DFT results

We ran r²SCAN+rVV10 on the etch step (*O)3SiF + HF(g) + HF(g) → (*O)2SiF2 + *OH + HF(g) (HF breaking the Si-O back bond, with a second HF as the proton's relay) on amorphous SiO2 with 1.4 free OH per nm² (at the Si that starts bonded to F at 1.58, O at 1.62, O at 1.64 and O at 1.66 Å, whose 1.66 Å bond breaks, 1.45 nm² cell) (remark: a lower adsorbed state, with the proton already passed, may exist; one patch of a glass that a learned potential made; one site of one small amorphous model; the surface is metastable, as it has a lower form) and found that its zero-point correction to the activation barrier (from the adsorbed state) is -0.07 eV and its zero-point correction to the co-adsorption energy of both molecules before reaction is 0.15 eV.
We ran r²SCAN+rVV10 on the reaction AsH3(g) → AsH2* + H* (dissociative adsorption) at the two atoms of the upper terrace's last dimer (bare Si and bare Si) on 2×1-reconstructed Si(001) with rebonded SB steps, otherwise H-terminated (surface cell area 4.73 nm²) and found that its zero-point correction to the activation barrier (from the adsorbed state) is -0.08 eV, its zero-point correction to the transition-state energy (relative to the separated reactants) is -0.01 eV, its zero-point correction to the adsorption energy before reaction is 0.07 eV and its zero-point correction to the reaction energy (from the separated reactants to the product) is 0.06 eV.